Calculated properties

| formula | symmetry | case | method | remark | result |
|---|---|---|---|---|---|
| perovskite BaSnO3 | - | Fe replacing Sn (Fe(Sn)), on 1 of 8 sublattice sites | r2SCAN+rVV10 | - | net spin magnetic moment per cell 4 μB; largest single-site spin moment (m_max) 3.502 μB |
| monoclinic InB4P5 | No. 8 | neutral In-on-P antisite defect (In(P)) (next to 3 B), 30-atom host supercell, chemical potentials taken from the elemental phases | GGA-PBEsol | - | ΔEf 3.06 eV |
| Sr2AuBi | - | (110) film, thickness ~8 Å, As replacing the outermost Bi atoms | HSE12s+SOC | - | valence band maximum below the vacuum level 2.93 eV |
| MgRh4Ge6 | I-42m | (001) surface, 9.0 Å film | rev-vdW-DF2 | - | DOS within ~0.2 eV of EF 0.447 states/eV per atom |
| monoclinic Sc4CN | No. 10 | neutral missing N atom (v(N)), 24-atom host supercell, chemical potentials taken from the elemental phases | vdW-DF-C09 | doubtful: it includes the strain energy of another functional's geometry | ΔEf 5.28 eV |
| cubic MgHfNi4 | No. 216 | neutral missing Ni atom (v(Ni)), 24-atom supercell | mBEEF | - | DOS within ~0.4 eV of EF 0.733 states/eV per atom |
| Ru3Ge7 | Im-3m | neutral Ge vacancy (7-fold site), 40-atom cell | DFT-LDA | - | DOS within ~0.4 eV of EF 0.407 states/eV per atom |
| trigonal Hf4S4SeTe3 | No. 156 | La replacing Hf (La(Hf)) (next to 3 S and 3 Se), on 1 of 12 sublattice sites | PET-MAD-S 1.6 (machine-learned potential) | doubtful: it includes the strain energy of another functional's geometry | substitution energy -0.30 eV |